DFT results

r2SCAN with hybrid band edges gives Sc0.9Ba0.1O1.45/4H-SiC (remark: a learned potential made the glass; this method failed a lab check: barrier for electrons) a ΔEc (Sc0.9Ba0.1O1.45 relative to 4H-SiC) of 1.006 eV.
r2SCAN+rVV10 with HSE06 band edges predicts that Ni(111) on LaInO3(010) (orthorhombic perovskite structure) (remark: the interface didn't stay intact) has an n-type Schottky barrier of 1.87 eV.
r2SCAN+rVV10 with HSE06 band edges gives the ML Bi2Te3/Al (100) interface (remark: this method failed a lab check: a barrier's change between two contacts, against spectra) an n-type Schottky barrier of -0.817 eV and a p-type Schottky barrier of 1.255 eV.
r2SCAN+rVV10 with HSE06 band edges predicts that tetragonal BiOF (001) contacted by tetragonal CuAl2 (211) (remark: this method failed a lab check: a barrier's change between two metals on one substrate) has an n-type Schottky barrier of 0.51 eV.
r2SCAN+rVV10 with HSE06 band edges predicts that orthorhombic SnS (100) contacted by tetragonal Ni3P (110) (remark: this method failed a lab check: a barrier's change between two metals on one substrate) has an n-type Schottky barrier of 0.41 eV.
r2SCAN with HSE06 band edges gives the Ga2AsSb (110)–Hf5Sn3 interface (remark: this method failed its lab check) an n-type Schottky barrier of 0.40 eV and a p-type Schottky barrier of 0.01 eV.
r2SCAN+rVV10 with HSE06 band edges predicts that the ML Bi2Se3/Mo (110) interface (remark: the sheet didn't stay whole; this method failed a lab check: a barrier's change between two contacts, against spectra) has an n-type Schottky barrier of -0.562 eV.
r2SCAN+rVV10 with HSE06 band edges predicts that hexagonal CaAgAs (10-10) contacted by cubic AcH2 (111) (remark: this method failed a lab check: a barrier's change between two metals on one substrate) has an n-type Schottky barrier of 0.28 eV and a p-type Schottky barrier of -0.21 eV.
r2SCAN+rVV10 with HSE06 band edges gives orthorhombic FeSe2 (010) contacted by tetragonal FePt (101) (remark: this method failed a lab check: a barrier's change between two metals on one substrate) an n-type Schottky barrier of 0.94 eV and a p-type Schottky barrier of 0.62 eV.
r2SCAN+rVV10 with HSE06 band edges predicts that P63/mmc MnSb(10-11) on Pnma BaH2(001) (remark: this method failed a lab check: a barrier's change between two metals on one substrate) has an n-type Schottky barrier of 0.65 eV.
r2SCAN with HSE06 band edges gives the InAs (001)–Ir interface (remark: this method failed a lab check: a barrier's change between two contacts on one III–V crystal; this method failed a lab check: a barrier's change between two nitrides or other such compounds on Si or Ge) an n-type Schottky barrier of -0.14 eV and a p-type Schottky barrier of 0.39 eV.
r2SCAN with hybrid band edges predicts that Al0.8Nb0.2O1.7/4H-SiC (remark: a learned potential made the glass; this method failed a lab check: barrier for electrons) has a ΔEc (Al0.8Nb0.2O1.7 relative to 4H-SiC) of 0.542 eV.
r2SCAN+rVV10 with HSE06 band edges gives CaFe2O4-type SrY2O4 (001) contacted by tetragonal NbAs (001) (remark: this method failed a lab check: a barrier's change between two metals on one substrate) an n-type Schottky barrier of 2.63 eV and a p-type Schottky barrier of 2.67 eV.
r2SCAN with HSE06 band edges gives the β-Ga2O3 (100)–NiSi interface (remark: this method failed its lab check) an n-type Schottky barrier of 0.51 eV and a p-type Schottky barrier of 3.67 eV.
r2SCAN with hybrid band edges predicts that Sr0.8Zr0.2O1.2/GaN (remark: a learned potential made the glass; this method failed a lab check: barrier for electrons) has a ΔEc (Sr0.8Zr0.2O1.2 relative to GaN) of 1.609 eV.
r2SCAN+rVV10 with HSE06 band edges gives the ML Bi2Te3/Tl (0001) interface (remark: this method failed a lab check: a barrier's change between two contacts, against spectra) an n-type Schottky barrier of -1.001 eV and a p-type Schottky barrier of 1.439 eV.
r2SCAN+rVV10 with HSE06 band edges predicts that the ML Bi2Te3/Ag (111) interface (remark: this method failed a lab check: a barrier's change between two contacts, against spectra) has an n-type Schottky barrier of -0.968 eV and a p-type Schottky barrier of 1.406 eV.
r2SCAN+rVV10 with HSE06 band edges predicts that orthorhombic Bi2SiO5 (100) contacted by CaF2-type NiSi2 (110) (remark: this method failed a lab check: a barrier's change between two metals on one substrate) has an n-type Schottky barrier of 0.65 eV.
r2SCAN+rVV10 with HSE06 band edges predicts that cubic InSb (110) contacted by cubic YPt3 (110) (remark: this method failed a lab check: a barrier's change between two metals on one substrate) has an n-type Schottky barrier of -0.05 eV and a p-type Schottky barrier of 0.11 eV.
r2SCAN+rVV10 with HSE06 band edges gives orthorhombic ZnAs (001) contacted by tetragonal Sn (110) (remark: this method failed a lab check: a barrier's change between two metals on one substrate) an n-type Schottky barrier of 0.64 eV and a p-type Schottky barrier of 0.27 eV.
r2SCAN+rVV10 with HSE06 band edges gives cubic Bi4Si3O12 (110) contacted by rhombohedral Pt2Te3 (0001) (remark: this method failed a lab check: a barrier's change between two metals on one substrate) an n-type Schottky barrier of 1.60 eV.
r2SCAN+rVV10 with HSE06 band edges gives tetragonal PrSF (001) contacted by tetragonal MnPd (001) (remark: this method failed a lab check: a barrier's change between two metals on one substrate; 4f levels left out) an n-type Schottky barrier of 0.02 eV and a p-type Schottky barrier of 2.06 eV.
r2SCAN+rVV10 with HSE06 band edges predicts that Pt(111) on LiAlO2(100) (γ-LiAlO2 structure) has an n-type Schottky barrier of 3.56 eV.
r2SCAN+rVV10 with HSE06 band edges predicts that rhombohedral Sb2TeSe2 (0001) contacted by MgCu2-type YPt2 (111) (remark: this method failed a lab check: a barrier's change between two metals on one substrate) has an n-type Schottky barrier of 0.00 eV and a p-type Schottky barrier of 0.34 eV.